R3c LiNbO$_3$ with a 180° domain wall on (11-20), Y wall, (0001) biaxial strain ε = -2%; LDA on r²SCAN+rVV10 geometries (remark: not checked against measurements); domain wall energy: 136.9 mJ/m²; barrier to domain-wall propagation by one step, whole wall moving together: 50.5 mJ/m²